crystal; symmetry; system; functional; remark; result
Cr2FeN; P63/mmc; -; PBEsol; -; bulk modulus 301 GPa
In2AgSb; P4/mmm, tetragonal; -; PBEsol; without LO-TO splitting; top optical phonon 117 cm-1
CoMn3; P4/nmm, tetragonal; -; PBEsol; doubtful; net moment 0.0 μB/atom
In2AlGa2P4As; Cm, monoclinic; uniaxial strain ∥ [100]: +2.4%; r2SCAN; -; "hole mass (harmonic mean over directions) 0.227 m_e; energy relative to the unstrained cell 4.955 meV/atom; uniaxial stress, positive in tension 2.907 GPa"
Ta3MnO8; Cm; -; r2SCAN; not the ground state; energy of formation -2.8 eV/atom
CuSnBi; R-3m; at 6 GPa; SevenNet-l3i5 (machine-learned potential); -; volume 23 Å³/atom
Ca2Si3O8; C2/m; +1% biaxial strain in the (001) plane; HSE06; -; "onset of strong absorption (10 per μm) 7.990 eV; reflectance at 589 nm 6.668 %; refractive index at 589 nm 1.696; extinction coefficient at 589 nm 0.000; refractive index at 193 nm 1.875; extinction coefficient at 193 nm 0.001"
V3Mn2ReCo3Pt3; P-1; +0.75% biaxial strain in the (100) plane; PBEsol+DMFT; -; "largest lasting moment of a d shell in the paramagnet 1.926 μB; largest instantaneous moment of a d shell 2.679 μB"
Nb2VSi2; P4/mbm, tetragonal; -; SCAN+rVV10; doubtful: it includes the strain energy of another functional's geometry; energy of formation -0.6 eV/atom
inverse spinel Mg2TiO4; Imma, orthorhombic; -1.5% isotropic strain within the (010) plane; PBEsol; -; "longest distance from Mg to its first shell of neighbours 2.079 Å; strain normal to the (010) plane 0.935 %"
HfMnAu6; C2/m, monoclinic; -; HSEsol; -; volume 17 Å³/atom
ZrPtSSe3; Pm, monoclinic; -; LAK; doubtful; mean electron mass 0.51 m_e
NbW7; P4/mmm, tetragonal; 16 GPa; r²SCAN+SOC; -; density of states within about 0.2 eV of the Fermi level 0.334 states/eV per atom
Ga2AlN3; Cm, monoclinic; ordered, space group Cm, 39% unlike pairs; r2SCAN; -; energy of formation -1.0 eV/atom
Nb5Ir4Pd; P4/mmm, tetragonal; uniaxial strain ∥ [001]: -2%; MACE-MPA-0 (machine-learned potential); -; volume 16 Å³/atom
U2BiN2; I4/mmm; -; PBEsol; -; "density of states within about 0.2 eV of the Fermi level 1.648 states/eV per atom; spin polarisation near the Fermi level 96.09 %; largest spin moment on one atom 1.183 μB"